When C24H20Cl2CuN4O4 (P-1, No. 2) is calculated with r²SCAN+rVV10, the nearest neighbours (H–Cl) is 2.20 Å. We ran r²SCAN+rVV10 on HfLi2Cs2Te4 (C222, No. 21) and found that its nearest neighbours (Hf–Te) is 2.71 Å, its nearest neighbours (Li–Te) is 2.81 Å and its nearest neighbours (Cs–Te) is 3.95 Å. When CrLiRbTe3 (P21/m, No. 11) is calculated with r²SCAN+rVV10, the nearest neighbours (Li–Te) is 2.67 Å, the nearest neighbours (Cr–Te) is 2.73 Å and the nearest neighbours (Rb–Te) is 3.61 Å. We ran r²SCAN+rVV10 on C10H10Cl2CuN2 (P21/c) and found that its nearest neighbours (H–C) is 1.08 Å, its nearest neighbours (N–C) is 1.34 Å, its nearest neighbours (N–Cu) is 1.99 Å and its nearest neighbours (Cu–Cl) is 2.31 Å. We ran r2SCAN on Sc4GeSbTe2 (P2/m) and found that its nearest neighbours (Sc–Ge) is 2.73 Å, its nearest neighbours (Sc–Sb) is 2.87 Å and its nearest neighbours (Sc–Te) is 2.95 Å. We ran r2SCAN on Am2MnBaS5 (I4/mcm, No. 140) and found that its nearest neighbours (Mn–S) is 2.30 Å, its nearest neighbours (Am–S) is 2.77 Å and its nearest neighbours (Ba–S) is 3.37 Å. We ran r²SCAN+U on Ag3NiP2O8 (C2/m, No. 12) and found that its nearest neighbours (P–O) is 1.53 Å, its nearest neighbours (Ni–O) is 2.07 Å and its nearest neighbours (Ag–O) is 2.18 Å. We ran r2SCAN on SnZn2La8 (C2/m, No. 12) and found that its nearest neighbours (La–Zn) is 2.96 Å and its nearest neighbours (La–Sn) is 3.41 Å.